Simulation summary

In2Sn7 [P-31m] (+1% biaxial strain in the (0001) plane) was studied in GGA-PBEsol, where its average volume per atom equals 27 Å^3/atom.
Within HSE, CoPtNi3Al3 [Amm2] (+1% biaxial strain in the (010) plane) is found to have an average volume per atom of 12 Å^3/atom.
Within PBEsol+SOC, PoSe3 [Im-3m] (+2.25% (001) biaxial strain, out-of-plane dimension fixed) is found to have an electronic density of states near the Fermi level (within about 0.2 eV) of 0.567 states/eV per atom and an average Fermi velocity of 10.38 10⁵ m/s.
Within WC, CrHg3 [I4/mmm] (remark: not the ground state) is found to have a net spin moment of 0.0 μB/atom.
Ca2ZnGe [Fm-3m] was studied in HSE, where its average volume per atom equals 25 Å^3/atom.
Within r²SCAN, Nb6Co7 mu phase (at a pressure of 20 GPa) (remark: doubtful: two programs disagree under PBEsol) is found to have a net spin moment of 0.2 μB/atom.
In6GaP2Sb5 [R3m] (at a pressure of 1.5 GPa) was studied in r²SCAN, where its calculated band gap equals 0.0 eV.
Nb5CuAl4 [P4/mmm] ((110) plane strained biaxially by +0.8%) was studied in PET-OMat-S (machine-learned potential), where its strain-induced change in total energy equals 0.291 meV per atom and its average in-plane stress (tensile positive) equals 0.367 GPa.
IrCo4Al2 [R3m] was studied in GGA-PBEsol, where its ρ equals 9.570 g/cm³, its mean distance to the closest neighbouring atom equals 2.454 Å, its a equals 2.641 Å, its length of lattice vector c equals 41.53 Å and its average distance from the Al site to its 12 nearest neighbors equals 2.578 Å.
HfIr2Cu [P4/mmm] was studied in PET-MAD-S 1.6 (machine-learned potential), where its lowest q = 0 optical phonon frequency ν_opt (minus sign if imaginary) equals 95.48 cm-1.
CsCdCO3F [P-6m2] was studied in r²SCAN, where its CBM effective mass equals 0.41 m_0.
Rb2LaBiSe4 [P2/m] (at a pressure of 1 GPa) was studied in r²SCAN, where its reciprocal of the direction-averaged inverse hole effective mass equals 0.659 m_0, its isotropic shear modulus μ (Hill approximation) equals 21.35 GPa, its Hill Young's modulus EH equals 54.31 GPa, its Poisson's ratio νH in the Hill approximation equals 0.272 and its longitudinal wave speed cL in a polycrystal equals 3.572 km s⁻¹.
Within r²SCAN+rVV10, ScGe2SbTe5 [P3m1] ((0001) plane strained biaxially by -2%) is found to have an a of 4.120 Å, a length of lattice vector c of 17.35 Å, a ρ of 6.184 g/cm³, a mean distance to the closest neighbouring atom of 2.901 Å, a smallest first-neighbour distance of scandium of 2.860 Å and a longest center-to-vertex distance in the Sc coordination polyhedron of 3.007 Å.
Within SCAN, K2PdF3Cl [Amm2] is found to have a calculated direct band gap of 1.863 eV.
Within r²SCAN, BaPb2Te2Se [Immm] (in the unit cell of SrPb2Te2Se) is found to have a mean distance to the closest neighbouring atom of 3.173 Å and an average distance from the Ba site to its 6 nearest neighbors of 3.337 Å.
Xe [Fm-3m] (at a pressure of 8 GPa) was studied in TASK, where its CBM effective mass equals 0.41 m_0.
C13H16Ru [P-1] (at a pressure of 6 GPa) was studied in DD-RSH-CAM, where its calculated band gap equals 5.2 eV.
TiFe2In [P4/mmm] was studied in r²SCAN (remark: doubtful: it relaxed to a cell whose proportions differ from the given one's by over 8%), where its Poisson's ratio νH in the Hill approximation equals 0.388, its longitudinal wave speed cL in a polycrystal equals 4.330 km s⁻¹, its polycrystalline shear wave velocity equals 1.852 km s⁻¹ and its ΘD (elastic) equals 251.4 K.
Within PET-OMat-S (machine-learned potential), Nb4MoSi3C8 [P3m1] is found to have a bulk modulus B0 of 187 GPa.
Within PBEsol+SOC, Sr2Ni4Si3 [I-4m2] is found to have a calculated band gap of 0.0 eV.
Within HSE, Mn2CrSe6 [C2/m] is found to have a net spin moment of 0.9 μB/atom.
Within SevenNet-l3i5 (machine-learned potential), TaNb2SiC4 [P3m1] (P3m1 configuration, 20% heteroatomic pairs) is found to have a total energy with respect to the P3m1 configuration with 40% unlike-atom pairs of -14.59 meV per atom.
CaSbO3 [R-3] was studied in SevenNet-l3i5+D3(BJ) (machine-learned potential), where its lowest q = 0 optical phonon frequency ν_opt (minus sign if imaginary) equals 124.7 cm-1.
Within SG4, BaCaRh4In2 [P2/m] ((001) plane strained biaxially by +3.6%) is found to have an electronic density of states near the Fermi level (within about 0.2 eV) of 0.782 states/eV per atom.